First-principles data

formula	case	method	remark	result
pristine (111) facet of Cu	ordered monolayer of the phosphonic acid C2H7O3P (R-PO(OH)2 → RPO3H* + ½ H2, R = ethyl), 2-molecule cell, 5.21 molecules/nm²	rev-vdW-DF2	-	mean molecule–substrate bond count 3 per molecule; average distance from the adsorbate's O to the surface Cu atoms it is bonded to 2.15 Å
bare (-111)-oriented monoclinic HfO2 surface	ordered monolayer of the thiol C6HF5S (R-SH → RS* + H*, R = pentafluorophenyl, H* on a surface anion), 1-molecule cell, 2.29 molecules/nm²	rev-vdW-DF2	-	mean molecule–substrate bond count 3 per molecule; average distance from the adsorbate's S to the surface Hf atoms it is bonded to 2.76 Å; molecule–substrate bond length d(F–Hf) 2.73 Å
pristine anatase TiO2(101)	ordered monolayer of the thiol C2H6S (R-SH → RS* + H*, R = ethyl, H* on a surface anion), 2-molecule cell, 5.17 molecules/nm²	rev-vdW-DF2	protons moved, so the layer isn't quite the equation's product	mean molecule–substrate bond count 1 per molecule; average distance from the adsorbate's S to the surface Ti atoms it is bonded to 2.60 Å
pristine (110) facet of W	ordered monolayer of the amine C6H7N (R-NH2 → RNH2*, R = phenyl), 1-molecule cell, 3.54 molecules/nm²	rev-vdW-DF2	-	mean molecule–substrate bond count 1 per molecule; molecule–substrate bond length d(N–W) 2.33 Å